Calculated properties

AgMnCl3 (Cmc21)
functional: HSE
theoretical min. direct gap: 3.78 eV

hexagonal Sr<sub>3</sub>CrO<sub>5</sub> (P6<sub>3</sub>mc)
functional: r²SCAN+U
E<sub>f</sub>: -2.8 eV per atom

cubic LuScF<sub>6</sub> (Fm-3m)
functional: r²SCAN0
net magnetization: 0.0 μB per atom

orthorhombic Rb<sub>2</sub>CuSb (Cmcm)
functional: HSE
theoretical min. direct gap: 1.75 eV
density ρ: 4.00 g cm⁻³

Ta4W3Ge (I4/mcm)
functional: r²SCAN
net magnetization: 0.0 μB per atom

orthorhombic YRuSi (Pnma)
functional: r²SCAN
average volume per atom: 18 Å³ per atom

orthorhombic Rb<sub>3</sub>NaO<sub>2</sub> (Ibam)
functional: GGA-PBE
average volume per atom: 23 Å³ per atom

trigonal Y<sub>2</sub>CI<sub>2</sub> (P-3m1)
functional: GGA-PBE
E<sub>f</sub>: -0.9 eV per atom